First-principles data

Crystal  Space group  System  Theory  Result
HfNF  #166  -  r²SCAN+rVV10  formation energy -2.9 eV atom⁻¹
Z phase (CrTaN)  -  -  r²SCAN  elastic shear modulus 180.4 GPa; Young's modulus 442 GPa
SmPt6In  #123  -  r²SCAN  calculated density 17.54 g/cm^3; decomposition energy (negative if stable) 38 meV per atom; DOS(E_F) 0.70 per eV per atom
VTcB2  #109  compare: mixture  GGA-PBEsol  band gap calculated with the PBEsol functional 0.00 eV
Sr3Lu9O15N  #6  -  HSE  formation energy -3.3 eV atom⁻¹
LuPdN  #123  -  GGA-PBE  net magnetization 0.0 μB/atom
Na3PaSe4  P2/c  -  r²SCAN+rVV10  formation energy -1.5 eV atom⁻¹
ScZrSiP  #59  -  r²SCAN  net magnetization 0.0 μB/atom
MnFe4F15  C2  -  r²SCAN+U  current spin polarization along the optimal direction 0.0 %; maximal altermagnetic spin-splitting energy 0.00 eV; mean altermagnetic band splitting 0.000 eV; stabilization energy of the best altermagnetic state over the best non-altermagnetic state -8.2 meV per magnetic atom
PbBiTh4N4  #123  -  GGA-PBEsol  volume 23 A^3/atom
Lu4Pt7Al6  #229  -  GGA-PBE  calculated E_g 0.0 eV
Na3TaS4  Cmc21  -  GGA-PBE  formation energy -1.1 eV atom⁻¹